First-principles data

r²SCAN gives monoclinic CuCoWTi (space group Pm, no. 6) (remark: doubtful) a net magnetic moment μ of 0.2 μ_B/atom.
GGA-PBEsol gives Y3TiO (space group Pm-3m) (remark: doubtful) a net magnetic moment μ of 0.2 μ_B/atom.
GGA-PBEsol gives CrHfN2 (space group I41/amd) a net magnetic moment μ of 0.6 μ_B/atom.
GGA-PBEsol predicts that tetragonal AlScFe$_6$N (space group P4/mmm, no. 123) (periodic 2/2 multilayer) has a net magnetic moment μ of 1.0 μ_B/atom.
LDA gives VO$_2$(R) a net magnetic moment μ of 0.3 μ_B/atom.
OFR2 gives CaFe2Ni3 (space group P6/mmm) a net magnetic moment μ of 1.2 μ_B/atom.
r²SCAN predicts that orthorhombic Ru$_2$Mn$_2$ScLuGe$_4$ (space group C222, no. 21) has a net magnetic moment μ of 0.6 μ_B/atom.
GGA-PBEsol predicts that tetragonal Co$_4$Si (space group I4/m, no. 87) has a net magnetic moment μ of 0.8 μ_B/atom.
r²SCAN predicts that HfTiFe4Al2 (space group P4/mmm) (1 + 1 superlattice) has a net magnetic moment μ of 0.2 μ_B/atom.
r²SCAN predicts that cubic RuFeBa$_2$O$_6$ (space group Fm$\bar{3}$m, no. 225) has a net magnetic moment μ of 0.8 μ_B/atom.
GGA-PBEsol predicts that orthorhombic Cr$_2$LuYO$_8$ (space group Pmma, no. 51) (periodic 2/2 multilayer) has a net magnetic moment μ of 0.2 μ_B/atom.
GGA-PBEsol predicts that monoclinic CoFe$_3$Mo (space group Cm, no. 8) has a net magnetic moment μ of 1.6 μ_B/atom.
GGA-PBEsol gives tetragonal Ni$_2$FeV (space group P4/mmm, no. 123) (remark: doubtful) a net magnetic moment μ of 0.2 μ_B/atom.
TPSS predicts that PtNi4 (space group I4/m) has a net magnetic moment μ of 0.6 μ_B/atom.
r2SCAN+rVV10 predicts that cubic Ni$_3$CoSe$_4$ (space group P$\bar{4}$3m, no. 215) has a net magnetic moment μ of 0.2 μ_B/atom.
PBEsol+SOC gives tetragonal Eu$_2$HFCl$_2$ (space group P$\bar{4}$m2, no. 115) (periodic 1/1 multilayer) a net magnetic moment μ of 2.3 μ_B/atom.